Simulation summary

[r²SCAN] ZnSO4 (F-43m) (remark: has imaginary modes): minimum phonon frequency (negative if imaginary) = -124 cm-1, phonon cutoff frequency = 1288 cm-1, highest long-wavelength LO phonon frequency ωLO = 1280 cm-1
[r²SCAN] Co3Al9Si (P63/mmc): highest phonon energy ħω_max = 55 meV
[r²SCAN+rVV10] LiNaTe (Pnma, #62): lattice vibrational free energy at 50 K = 31 meV atom⁻¹, lattice vibrational free energy at 100 K = 26 meV atom⁻¹, lattice vibrational free energy at 200 K = 6 meV atom⁻¹, lattice vibrational free energy at 298 K = -26 meV atom⁻¹, lattice vibrational free energy at 600 K = -165 meV atom⁻¹, lattice vibrational free energy at 1000 K = -408 meV atom⁻¹
[r²SCAN] K₂SiO₂N₂H₄ (P2₁/c, #14): rms atomic displacement of potassium per Cartesian direction at 298 K = 0.135 Å, rms atomic displacement of silicon per Cartesian direction at 298 K = 0.103 Å, rms atomic displacement of oxygen per Cartesian direction at 298 K = 0.134 Å, rms atomic displacement of nitrogen per Cartesian direction at 298 K = 0.131 Å, rms atomic displacement of hydrogen per Cartesian direction at 298 K = 0.187 Å
[r²SCAN + spin-orbit coupling] GaHgSbTe (R3m, #160) (remark: The undoped crystal's own electrons and holes change the coefficient by 10 μV/K or more up to 10¹⁸ per cm³ at 300 K, up to 10¹⁹ at 600 K and up to 10²⁰ at 900 K, and the second set's often at heavier doping and lower temperature too. Those values, of which some even have their sign reversed, hang on the gap, and on giving electrons and holes the same relaxation time. r2SCAN can close a real gap. HSE06 gives these bands a gap of 0.01 eV): ratio of electrical conductivity to relaxation time at 300 K without doping = 0.42 ×10¹⁸ per Ω m s, ratio of electrical conductivity to relaxation time at 600 K without doping = 1.3 ×10¹⁸ per Ω m s, ratio of electrical conductivity to relaxation time at 900 K without doping = 2.8 ×10¹⁸ per Ω m s
[r²SCAN] CuYCaTeS₂ (Cmcm, #63), at 300 K: median mean free path of heat-carrying phonons = 26 nm, median heat-carrier speed = 2.2 km s⁻¹, median lifetime of heat-carrying phonons = 11 ps
[r²SCAN + spin-orbit coupling] rock-salt muriate of potash, conduction-band electrons: thermoelectric power at 900 K and a carrier density of 1e+18 cm⁻³ = -534 μV K⁻¹, thermoelectric power at 900 K and a carrier density of 1e+19 cm⁻³ = -337 μV K⁻¹, thermoelectric power at 900 K and a carrier density of 1e+20 cm⁻³ = -155 μV K⁻¹
[r²SCAN] BaSm2O4 (Pnma), at 600 K: lattice thermal conductivity κL = 2.1 W m-1 K-1, lattice thermal conductivity without isotope scattering = 2.1 W m-1 K-1, lattice thermal conductivity of a polycrystal with 100 nm grains = 1.8 W m-1 K-1, lattice thermal diffusivity = 0.88 mm²/s, CV = 2.41 MJ/(m³ K), heat-capacity-weighted anharmonic linewidth-to-frequency ratio in percent = 6.6